Simulation summary

At the transition-state theory on r²SCAN+rVV10 level, a single Co adatom on Ir(111) under 3% of biaxial tension (remark: not checked against measurements) shows a surface-diffusion hop rate per path, lowest-barrier direction, 25 °C of 7.6e+07 s⁻¹, a surface-diffusion hop rate per path, lowest-barrier direction, 100 °C of 6.4e+08 s⁻¹, a surface-diffusion hop rate per path, lowest-barrier direction, 250 °C of 7.2e+09 s⁻¹ and a surface-diffusion hop rate per path, lowest-barrier direction, 400 °C of 2.8e+10 s⁻¹.
At the r²SCAN+rVV10 with HSE06 band edges level, Sr on the In site (Sr_In) in In3AlAs4 (indium aluminum arsenide) [#215] (an ordered alloy) (remark: a further charge may be stable; this method missed its lab check) shows a maximum stable charge state of 0.00 e and a lowest charge state that is stable of -1 e.
According to DD-PBE0 on HSE06 geometries, F on O's site next to N on O's site in ZrSiO4 [I41/amd] (charge +1, spin 1/2, about Cs symmetry, nucleus: Zr with 6 O at 2.07 to 2.25 Å, 1 N at 2.22 Å and 1 F at 2.61 Å, 2.22 Å from the atom with the most spin) has a quadrupolar coupling constant of ⁹¹Zr of -47.7 MHz and a N↑ − N↓ in the atom's Voronoi cell of -0.005 electrons.
According to HSE06 on r²SCAN geometries, Ti-doped 3C-SiC (F-43m, 7.6×10²⁰ cm⁻³, 1.56% of Si sites substituted) (periodic array of neutral dopants, at the undoped r2SCAN lattice, no spin-orbit coupling) (remark: not checked against measurements) has a band centre of the lowest Ti d band within the conduction band, measured from the valence band maximum of 3.94 eV, a bottom of the first Ti d level in the conduction band relative to the valence band top of 3.60 eV, an E_top − E_VBM of the lowest Ti d resonance in the conduction band of 4.45 eV, a filling of the lowest Ti d level in the conduction band of 0.0 % and a localisation on the Ti atom of the lowest Ti d band in the conduction band of 61 %.
According to HSE06 hybrid DFT, interstitial H near the interface of ZrO2/SiO2 on Si(001) (2.1 Å into the amorphous SiO2 from interface 2, the first interface of SiO2 with ZrO2, bonded to 1 O at charge +1, bonded to 1 Zr at charge -1) (remark: one site in one model; this method missed its lab check) has a (+1/-1) charge transition level above the Si VBM of 0.35 eV, a trap depth below the Si conduction band, +1/-1 transition of 0.78 eV, a (+1/-1) charge transition level above the a-SiO2 VBM of 3.98 eV, an E_C − E_t (+1/-1, a-SiO2) of 3.49 eV, a (+1/-1) charge transition level above the a-ZrO2 VBM of 3.44 eV and an E_C − E_t (+1/-1, a-ZrO2) of 1.62 eV.
At the ωB97X-D3(BJ) level, the gas-phase proton-transfer reaction WO(OH)2F2 + H2O → WO(OH)3F + HF shows a length of the reacting W–F bond in the first reactant of 1.88 Å, a W–F Mayer bond order in the first reactant (reacting bond) of 0.94, a Hirshfeld stockholder charge of the first reactant's tungsten atom of 0.94 e, a length of the reacting H–O bond in the second reactant of 0.96 Å and a Mayer bond order in reactant 2 of the H–O bond involved in the reaction of 1.00.
At the HISS + one-dimensional multiphonon theory with HSE06 coupling level, the vacancy-Y pair (Va_O–Y_Hf) in monoclinic hafnium(IV) oxide (on the O site with 3 Hf neighbours at a mean 2.08 Å, net spin 0 μB at charge +1 and 1 μB at charge 0, in a metastable form at charge 0) (remark: such values missed their lab check badly, and real capture can be far faster) shows a direct multiphonon electron capture cross-section at 300 K, charge state +1 of 8.7e-15 cm².
According to HSE06 hybrid DFT, interstitial O next to interstitial O in hexagonal La2O3 [P-3m1] (charge -1, spin 1/2, about C1 symmetry) (remark: this charge is never the stable one) has a net unpaired spin on all lanthanum atoms combined of -0.01 electrons and a net unpaired spin on all oxygen atoms combined of 1.01 electrons.